DFT results

According to rev-vdW-DF2, the H-transfer step from adsorbed CH3C(C)CC(CH3)CHO to the Ru(10-11) surface, CH3C(C)CC(CH3)CHO* → CH3C(C)CC(CH3)CO* + H* (remark: this method missed its lab check) has a barrier height from the adsorbed reactant to the transition state of 0.15 eV.
At the r2SCAN+rVV10//rev-vdW-DF2 level, dissociation of adsorbed SiF2I into SiF2* and I* on Si-terminated C54 TiSi2(111) (remark: the same calculation in rev-vdW-DF2 missed its lab check) shows a barrier height from the adsorbed reactant to the transition state of 0.10 eV.
At the r2SCAN+rVV10//rev-vdW-DF2 level, the H-transfer step from adsorbed BHCl2 to the Cu(111) surface, BHCl2* → BCl2* + H* (remark: the same calculation in rev-vdW-DF2 missed its lab check) shows a barrier height from the adsorbed reactant to the transition state of 0.61 eV and a transition-state energy relative to the gas-phase reactant of -0.45 eV.
According to RPBE//rev-vdW-DF2, the reaction SiH3F* → SiH3* + F* on Co/Si-terminated CoSi(100) (remark: the saddle has no imaginary mode on a rigid slab; it probably has a faster way to split) has a barrier height from the adsorbed reactant to the transition state of 0.46 eV and a transition-state energy relative to the gas-phase reactant of -0.16 eV.
At the optB88-vdW//rev-vdW-DF2 level, the Cl-transfer step from adsorbed IrCl(CO)3 to the Ir(111) surface, IrCl(CO)3* → Ir(CO)3* + Cl* (remark: the same calculation in rev-vdW-DF2 missed its lab check; it probably has a faster way to split) shows a barrier height from the adsorbed reactant to the transition state of 0.15 eV and a transition-state energy relative to the gas-phase reactant of -3.09 eV.
At the optB88-vdW//rev-vdW-DF2 level, Br loss from adsorbed Mo(NH)Br4 to give Mo(NH)Br3* and Br* on β-Mo2N(001) with Mo/N termination (remark: the same calculation in rev-vdW-DF2 missed its lab check) shows a barrier height from the adsorbed reactant to the transition state of 0.26 eV.
According to optB88-vdW//rev-vdW-DF2, the O-transfer step from adsorbed CH2CH(CH2)O to the Mo(110) surface, CH2CH(CH2)O* → CH2CHCH2* + O* (remark: the same calculation in rev-vdW-DF2 missed its lab check) has a barrier height from the adsorbed reactant to the transition state of 0.08 eV.
At the RPBE//rev-vdW-DF2 level, RhCl(CO)* → RhCl* + CO* on Rh(211) shows a barrier height from the adsorbed reactant to the transition state of 0.23 eV.
At the RPBE//rev-vdW-DF2 level, the H-transfer step from adsorbed CH3CHCH to the Co(0001) surface, CH3CHCH* → CH3CHC* + H* shows a barrier height from the adsorbed reactant to the transition state of 0.31 eV.
At the rev-vdW-DF2 level, CH2N* dissociation to CH2* + N* on the RhAl(110) surface exposing both Al and Rh (remark: this method missed its lab check) shows a barrier height from the adsorbed reactant to the transition state of 2.19 eV.
At the r2SCAN+rVV10//rev-vdW-DF2 level, the reaction CH2NH* → CH2* + NH* on Al-terminated Al3Ta(110) (remark: the same calculation in rev-vdW-DF2 missed its lab check) shows a barrier height from the adsorbed reactant to the transition state of 0.94 eV and a transition-state energy relative to the gas-phase reactant of -0.74 eV.
According to RPBE//rev-vdW-DF2, the reaction Al(EtCp)(CH3)* → Al(CH3)* + (EtCp)* on Al/Co-terminated CoAl(110) has a barrier height from the adsorbed reactant to the transition state of 0.37 eV.